Computed values

1. Sc10Sn3Bi3 (P-62m): r²SCAN Sc 3d partial density of states at the Fermi level per eV per Sc atom 0.85, Sn 5s partial density of states at the Fermi level per eV per Sn atom 0.004, Sn 5p partial density of states at the Fermi level per eV per Sn atom 0.051, Bi 6s partial density of states at the Fermi level per eV per Bi atom 0.004, Bi 6p partial density of states at the Fermi level per eV per Bi atom 0.039
2. Hf2TiAl3 (P6_3/mmc): r²SCAN Hf 5d partial density of states at the Fermi level per eV per Hf atom 0.74, Ti 3d partial density of states at the Fermi level per eV per Ti atom 1.52, Al 3p partial density of states at the Fermi level per eV per Al atom 0.19
3. Sc2Ir (Pnma): r²SCAN Sc 3d partial density of states at the Fermi level per eV per Sc atom 1.34, Ir 5d partial density of states at the Fermi level per eV per Ir atom 0.22
4. Y6Sb2PTe3 (C2/m): r2SCAN+rVV10 Y 4d partial density of states at the Fermi level per eV per Y atom 0.55, Sb 5s partial density of states at the Fermi level per eV per Sb atom 0.004, Sb 5p partial density of states at the Fermi level per eV per Sb atom 0.071, P 3p partial density of states at the Fermi level per eV per P atom 0.033, Te 5s partial density of states at the Fermi level per eV per Te atom 0.002, Te 5p partial density of states at the Fermi level per eV per Te atom 0.066
5. VNi6Pt (P-6m2): r²SCAN V 3d partial density of states at the Fermi level per eV per V atom 1.31, Ni 3d partial density of states at the Fermi level per eV per Ni atom 0.94, Pt 5d partial density of states at the Fermi level per eV per Pt atom 0.91
6. Sc4C5 (Pbam): r²SCAN Sc 3d partial density of states at the Fermi level per eV per Sc atom 0.41, C 2p partial density of states at the Fermi level per eV per C atom 0.20
7. SrPd2SbAs (P4/nmm): r²SCAN Sr 4d partial density of states at the Fermi level per eV per Sr atom 0.33, Pd 4d partial density of states at the Fermi level per eV per Pd atom 0.32, Sb 5s partial density of states at the Fermi level per eV per Sb atom 0.026, Sb 5p partial density of states at the Fermi level per eV per Sb atom 0.57, As 4s partial density of states at the Fermi level per eV per As atom 0.061, As 4p partial density of states at the Fermi level per eV per As atom 0.45
8. Ta4WMo (P4/mmm): r²SCAN Ta 5d partial density of states at the Fermi level per eV per Ta atom 0.70, W 5d partial density of states at the Fermi level per eV per W atom 0.87, Mo 4d partial density of states at the Fermi level per eV per Mo atom 0.90
9. LaFeC (C2/m): r²SCAN La 5d partial density of states at the Fermi level per eV per La atom 0.73, La 4f partial density of states at the Fermi level per eV per La atom 0.084, Fe 3d partial density of states at the Fermi level per eV per Fe atom 0.62, C 2p partial density of states at the Fermi level per eV per C atom 0.11
10. Ho2Co12P7 (P-6): r²SCAN Ho 5d partial density of states at the Fermi level per eV per Ho atom 0.31, Co 3d partial density of states at the Fermi level per eV per Co atom 0.51, P 3p partial density of states at the Fermi level per eV per P atom 0.15
11. Zr5Si3 (I4/mcm): r²SCAN Zr 4d partial density of states at the Fermi level per eV per Zr atom 1.09, Si 3p partial density of states at the Fermi level per eV per Si atom 0.15
12. Ni13Ga3Ge6 (P3_121): r²SCAN Ni 3d partial density of states at the Fermi level per eV per Ni atom 0.49, Ga 4s partial density of states at the Fermi level per eV per Ga atom 0.032, Ga 4p partial density of states at the Fermi level per eV per Ga atom 0.19, Ge 4s partial density of states at the Fermi level per eV per Ge atom 0.043, Ge 4p partial density of states at the Fermi level per eV per Ge atom 0.23
13. La4Rh3Ga16 (P4/mmm): r²SCAN La 5d partial density of states at the Fermi level per eV per La atom 0.18, La 4f partial density of states at the Fermi level per eV per La atom 0.059, Rh 4d partial density of states at the Fermi level per eV per Rh atom 0.17, Ga 4s partial density of states at the Fermi level per eV per Ga atom 0.027, Ga 4p partial density of states at the Fermi level per eV per Ga atom 0.13
14. CsC6 (P6_3/mmc): r²SCAN C 2p partial density of states at the Fermi level per eV per C atom 0.17
15. Y3Ga2Al (Pnma): r²SCAN Y 4d partial density of states at the Fermi level per eV per Y atom 0.76, Ga 4s partial density of states at the Fermi level per eV per Ga atom 0.010, Ga 4p partial density of states at the Fermi level per eV per Ga atom 0.28, Al 3p partial density of states at the Fermi level per eV per Al atom 0.27
16. SrPtIn4 (Pmma): r²SCAN Sr 4d partial density of states at the Fermi level per eV per Sr atom 0.25, Pt 5d partial density of states at the Fermi level per eV per Pt atom 0.29, In 5s partial density of states at the Fermi level per eV per In atom 0.14, In 5p partial density of states at the Fermi level per eV per In atom 0.21
17. LaCu6In6 (Immm): r²SCAN La 5d partial density of states at the Fermi level per eV per La atom 0.52, La 4f partial density of states at the Fermi level per eV per La atom 0.078, Cu 3d partial density of states at the Fermi level per eV per Cu atom 0.066, In 5s partial density of states at the Fermi level per eV per In atom 0.047, In 5p partial density of states at the Fermi level per eV per In atom 0.24
18. AlGe (Cmc2_1): r²SCAN Al 3p partial density of states at the Fermi level per eV per Al atom 0.068, Ge 4s partial density of states at the Fermi level per eV per Ge atom 0.015, Ge 4p partial density of states at the Fermi level per eV per Ge atom 0.18
19. LaNi2Cu (R3m): r²SCAN La 5d partial density of states at the Fermi level per eV per La atom 0.67, La 4f partial density of states at the Fermi level per eV per La atom 0.051, Ni 3d partial density of states at the Fermi level per eV per Ni atom 0.74, Cu 3d partial density of states at the Fermi level per eV per Cu atom 0.098
20. Mg3Zr2Ga3 (Pmmm): r²SCAN Zr 4d partial density of states at the Fermi level per eV per Zr atom 0.87, Ga 4s partial density of states at the Fermi level per eV per Ga atom 0.015, Ga 4p partial density of states at the Fermi level per eV per Ga atom 0.19
21. CaY5Au6 (Cmmm): r²SCAN Ca 3d partial density of states at the Fermi level per eV per Ca atom 0.36, Y 4d partial density of states at the Fermi level per eV per Y atom 0.69, Au 5d partial density of states at the Fermi level per eV per Au atom 0.078
22. V6IrAl (Pm-3): r²SCAN V 3d partial density of states at the Fermi level per eV per V atom 0.96, Ir 5d partial density of states at the Fermi level per eV per Ir atom 0.20, Al 3p partial density of states at the Fermi level per eV per Al atom 0.11
23. La2RuPdC (P4/mmm): r²SCAN La 5d partial density of states at the Fermi level per eV per La atom 0.46, La 4f partial density of states at the Fermi level per eV per La atom 0.052, Ru 4d partial density of states at the Fermi level per eV per Ru atom 0.68, Pd 4d partial density of states at the Fermi level per eV per Pd atom 0.18, C 2p partial density of states at the Fermi level per eV per C atom 0.29
24. TaRuRhPd (Pmmm): r²SCAN Ta 5d partial density of states at the Fermi level per eV per Ta atom 0.23, Ru 4d partial density of states at the Fermi level per eV per Ru atom 0.96, Rh 4d partial density of states at the Fermi level per eV per Rh atom 0.76, Pd 4d partial density of states at the Fermi level per eV per Pd atom 0.35
25. HfZrPt4Zn2 (P4/mmm): r²SCAN Hf 5d partial density of states at the Fermi level per eV per Hf atom 0.14, Zr 4d partial density of states at the Fermi level per eV per Zr atom 0.26, Pt 5d partial density of states at the Fermi level per eV per Pt atom 0.070, Zn 3d partial density of states at the Fermi level per eV per Zn atom 0.002
26. Mg2Rh (P-62m): r²SCAN Rh 4d partial density of states at the Fermi level per eV per Rh atom 0.31
27. CrCoRu2 (P4/mmm): r²SCAN Cr 3d partial density of states at the Fermi level per eV per Cr atom 0.77, Co 3d partial density of states at the Fermi level per eV per Co atom 0.66, Ru 4d partial density of states at the Fermi level per eV per Ru atom 0.89
28. Sr3Mg4In4 (Immm): r²SCAN Sr 4d partial density of states at the Fermi level per eV per Sr atom 0.63, In 5s partial density of states at the Fermi level per eV per In atom 0.018, In 5p partial density of states at the Fermi level per eV per In atom 0.94
29. LaMgNiAl (Amm2): r²SCAN La 5d partial density of states at the Fermi level per eV per La atom 0.79, La 4f partial density of states at the Fermi level per eV per La atom 0.066, Ni 3d partial density of states at the Fermi level per eV per Ni atom 0.22, Al 3p partial density of states at the Fermi level per eV per Al atom 0.24
30. TaIr4Al3 (P4/mmm): r²SCAN Ta 5d partial density of states at the Fermi level per eV per Ta atom 0.64, Ir 5d partial density of states at the Fermi level per eV per Ir atom 0.17, Al 3p partial density of states at the Fermi level per eV per Al atom 0.061
31. Sr2Zn3InAl4 (P-4m2): r²SCAN Sr 4d partial density of states at the Fermi level per eV per Sr atom 0.38, Zn 3d partial density of states at the Fermi level per eV per Zn atom 0.012, In 5s partial density of states at the Fermi level per eV per In atom 0.032, In 5p partial density of states at the Fermi level per eV per In atom 0.20, Al 3p partial density of states at the Fermi level per eV per Al atom 0.40
32. Sn4SbAsTe2 (P2/m): r2SCAN+rVV10 Te 5s partial density of states at the Fermi level per eV per Te atom 0.023, Te 5p partial density of states at the Fermi level per eV per Te atom 0.57